First-principles data

polar o-phase (Pca21) ZrO₂ (100) film with 6 layers of metal ions and vacuum on both sides, polar axis c, 1×2 cell, bare surfaces, 1 Hf substituting for Zr per 51 Å² cell, dopants in the second cation layer / r2SCAN+rVV10 (remark: not checked against measurements; the doped film is only metastable) / solution energy (taking up monoclinic HfO2 and giving off monoclinic ZrO2) 0.038 eV per Hf / change in E_vac(dopant side) − E_vac(far side) due to doping -0.02 eV
freestanding (110)-oriented rutile GeO₂ (P42/mnm) film 6 cation layers thick, 1 Hf_Ge in a bare 2×1 cell of 36 Å², dopants in the first cation layer / one-shot HSE06 on r2SCAN+rVV10 orbitals and geometries (remark: not checked against measurements) / solution energy (taking up monoclinic HfO2 and giving off rutile GeO2) 1.215 eV per Hf
freestanding (111)-oriented cubic fluorite CeO₂ (Fm-3m) film 6 cation layers thick, unpassivated slab, 1×2 in-plane supercell, 1 Hf in place of Ce per 102 Å², dopants mid-slab / LDA on r2SCAN+rVV10 geometries (remark: not checked against measurements) / solution energy (taking up monoclinic HfO2 and giving off fluorite CeO2) 0.796 eV per Hf / absolute change in vacuum-level offset upon doping 0.00 eV